Task: estimate the PBE0 result for the (La$_{\mathrm{Hf}}$ + Zr$_{\mathrm{Hf}}$) complex in monoclinic HfO$_2$ (remark: the host may rearrange around La_Hf(+1)).
Answer: binding energy (positive if they attract) (La_Hf(+1) + Zr_Hf(0) → La_Hf–Zr_Hf(+1)) -0.02 eV

Q: What does r²SCAN give for the (010) surface of PbK$_2$O$_2$ (P$\bar{1}$, triclinic) (outermost layer Pb, subsurface K)?
A: The surface energy is 0.26 J/m².

Task: estimate the r²SCAN result for BaGeO$_3$ (P2$_1$2$_1$2$_1$, orthorhombic).
Answer: formation energy -2.49 eV per atom

Task: estimate the HSE result for the (001) surface of AgFeV2O7 (P-1) (ending in O over Ag, from the bulk band edges).
Answer: electron affinity 5.02 eV

Task: estimate the r²SCAN+rVV10 with HSE06 band edges result for N$_{\mathrm{Se}}$ in In$_2$Ag$_2$TeSe$_3$ (C2, monoclinic) (2b site (0, 0.76, 0.5)).
Answer: transition level above valence band (0/-1) 0.05 eV and transition level below conduction band (0/-1) 0.88 eV

Q: What does HSE give for the (Ga$_{\mathrm{Si}}$ + Si$_{\mathrm{C}}$) complex in 4H-SiC (P6$_3$mc, hexagonal) (remark: Ga_Si–Si_C(+5) can rearrange into a lower defect; Ga_Si–Si_C(+5) may not be converged; Ga_Si–Si_C(+1) can rearrange into a lower defect; Ga_Si–Si_C can rearrange into a lower defect)?
A: The transition level above valence band (+5/+1) is 0.03 eV and the transition level below conduction band (+5/+1) is 3.11 eV.

Task: estimate the r²SCAN result for the (111) surface of GaPdRuSc (F$\bar{4}$3m, cubic) (outermost layer a half-occupied layer of Pd, subsurface Ga and, on the other side, outermost layer a half-occupied layer of Pd, subsurface Sc).
Answer: mean surface energy 1.99 J/m² and mean tensile surface stress averaged over directions 2.3 N/m

Task: estimate the HSE result for F$_{\mathrm{O}}$ in CuAsO$_4$ (C2/m, monoclinic) (4i Wyckoff site with reduced coordinates (0.15, 0, 0.59)) (remark: further charges may be stable).
Answer: transition level above valence band (+1/0) 1.12 eV and transition level below conduction band (+1/0) 1.03 eV

Task: estimate the r²SCAN result for the (001) surface of Mg$_7$Ba$_6$F$_{26}$ (Immm, orthorhombic) (outermost layer Mg, subsurface 4 F and 3 Ba).
Answer: filled surface states above valence top 0.19 eV, empty surface states below conduction bottom 0.70 eV and tensile surface stress averaged over directions 0.4 N/m

Q: What does r²SCAN give for the (001) surface of CaNiIn5 (P4/mmm) (ending in 2 In over Ni)?
A: The work function is 4.15 eV.

Task: estimate the r²SCAN result for the (001) surface of BiCuPtS3 (P212121) (ending in Cu over 2 S).
Answer: tensile surface stress averaged over directions 0.5 N/m

Task: estimate the r²SCAN with HSE06 band edges result for interstitial H in Ta2RuPtSn2 (I-42d) (in the growth that favours it most).
Answer: formation energy with Fermi level in mid gap 1.08 eV

Task: estimate the HSE result for the (111) surface of NiLaSb (F$\bar{4}$3m, cubic) (outermost layer Sb, subsurface Ni, from the bulk band edges).
Answer: electron affinity 4.69 eV

Task: estimate the r²SCAN with HSE06 band edges result for F vacancy in Ca4Si2O7F2 (P21/c) (site 4e at 0.43 0.51 0.6) (remark: further charges may be stable).
Answer: unpaired electrons (charge +1) 0.00, unpaired electrons (charge 0) 1 and unpaired electrons (charge -1) 0.00

Q: What does PBE0 give for the (B$_{\mathrm{Si}}$ + Si$_{\mathrm{N}}$) complex in beta-Si$_3$N$_4$ (remark: B_Si–Si_N can rearrange into a lower defect)?
A: The transition level above valence band (+2/+1) is 1.90 eV.

Q: What does r²SCAN with HSE06 band edges give for interstitial Tm in LaTmO3 (Pnma) (remark: 4f levels left out)?
A: The transition level above valence band (0/-1) is 5.19 eV, the transition level below conduction band (0/-1) is 1.26 eV, the transition level above valence band (-1/-2) is 5.33 eV, the transition level below conduction band (-1/-2) is 1.12 eV, the transition level above valence band (-2/-3) is 5.36 eV and the transition level below conduction band (-2/-3) is 1.09 eV.

Task: estimate the r²SCAN with HSE06 band edges result for v$_{\mathrm{O}}$ in GaSr$_2$SbO$_6$ (I4/m, tetragonal) (Wyckoff position 4e (0, 0, 0.25), at the chemical potential limit most favorable to the defect) (remark: further charges may be stable).
Answer: formation energy with Fermi level at valence band top (charge +2) -3.32 eV, formation energy with Fermi level at valence band top (charge +1) -0.95 eV and formation energy with Fermi level at valence band top (charge 0) 1.48 eV

Q: What does r²SCAN with HSE06 band edges give for ZnSrAsF (P4/nmm, tetragonal)?
A: The p type limit above valence band is -0.79 eV and the n type limit below conduction band is 0.26 eV.

Task: estimate the r²SCAN result for a dilute Hf impurity in α-MoSi$_2$ (I4/mmm, tetragonal) (remark: it replaces Mo).
Answer: heat of solution at saturation 1.65 eV and change of volume 7.0 Å³ per solute atom

Q: What does HSE give for the (010) surface of orthorhombic PbSrO$_3$ (Pnma, orthorhombic) (outermost layer O, subsurface Pb, from the bulk band edges)?
A: The electron affinity is 5.20 eV.

Task: estimate the r²SCAN result for the random-alloy phase of Ru$_{0.25}$Cr$_{0.75}$Si (P2$_1$3, cubic).
Answer: volume 12.5 Å³ per atom

Q: What does HSE give for the (110) surface of Al$_2$GaBiO$_6$ (C2/c, monoclinic) (outermost layer O, subsurface Bi, from the bulk band edges)?
A: The electron affinity is 2.75 eV.

Task: estimate the r²SCAN result for the (10-10) surface of ZrOsAs (P-62m) (ending in As over Zr).
Answer: work function 3.98 eV

Q: What does HSE give for the (010) surface of Zn$_6$Ba$_3$Si$_4$TeO$_{20}$ (C2/m, monoclinic) (outermost layer a half-occupied layer of O, subsurface Ba$_3$TeO$_4$, from the bulk band edges)?
A: The electron affinity is 1.62 eV.